[HSE] TiRu5Si4 [P4/mmm]: density of states within about 0.2 eV of the Fermi energy = 0.121 states/eV per atom
[rVV10] Ge2Bi2S2Te3 [R3m]: frequency of the lowest Γ-point optical mode (negative values denote imaginary frequencies) = 27.76 cm⁻¹
[GGA-PBEsol] CaHN [Pnma], at the lattice parameters of SrHN (remark: without LO-TO splitting): top zone-centre optical mode = 3213 cm⁻¹
[rev-vdW-DF2] GaCa3N [Pm-3m]: density of states within about 0.2 eV of the Fermi energy = 0.750 states/eV per atom
[HSE] GdAlO3 (gadolinium aluminate) [R-3c]: frequency of the lowest Γ-point optical mode (negative values denote imaginary frequencies) = 30.71 cm⁻¹
[GGA-PBEsol] CuAu-ordered silver indium diselenide: bulk modulus B_0 = 54 GPa [expt.: AgInSe2 (chalcopyrite, I-42d): bulk modulus 42 GPa]
[GGA-PBEsol] Hf2Zn2SO5 [P1]: orientationally averaged electronic relative permittivity ε_r,∞ = 5.567, long-wavelength refractive index n_∞ averaged over polarisation directions = 2.360
[r²SCAN] GeBi2Se4 [R-3m], under an applied pressure of 0.5 GPa: theoretical direct gap E_g,dir = 0.636 eV